Simulation summary

When interstitial rubidium (Rb_i) in monoclinic rubidium tantalate (#12) (Δμ at the growth limit of lowest defect ΔHf) is calculated with r2SCAN with HSE06 band edges (remark: further charges may be stable), the formation energy (charge +1, Fermi level at VBM) is -2.94 eV.

When Br vacancy in Nb3SBr7 (P3m1) (site 3d at 0.5 0.5 0.23, in the growth that favours it most) is calculated with r2SCAN+rVV10 with HSE06 band edges (remark: further charges may be stable), the formation energy (charge +1, Fermi level at VBM) is 0.48 eV, the formation energy (charge 0, Fermi level at VBM) is 1.83 eV and the formation energy (charge -1, Fermi level at VBM) is 3.16 eV.

We ran r2SCAN with HSE06 band edges on a magnesium-on-calcium antisite defect (MgCa) in calcium magnesium pyrophosphate (#2) (Δμ at the growth limit of lowest defect ΔHf) and found that its formation energy (charge +1, Fermi level at VBM) is -0.75 eV and its formation energy (charge 0, Fermi level at VBM) is 0.56 eV.

When Si on C's site in rhombohedral Al4C3 (R-3m) (site 3a at 0 0 0, in the growth that favours it most) is calculated with r2SCAN with HSE06 band edges, the formation energy (charge +2, Fermi level at VBM) is 2.25 eV, the formation energy (charge +1, Fermi level at VBM) is 1.74 eV and the formation energy (charge 0, Fermi level at VBM) is 1.48 eV.